DFT results

At the GGA-PBEsol level, GeCSi2O8 in P3 (remark: doubtful: it includes the strain energy of another functional's geometry) shows an energy of mixing from GeSiO4 and CSiO4 in the P321 structure of -67.71 meV/atom.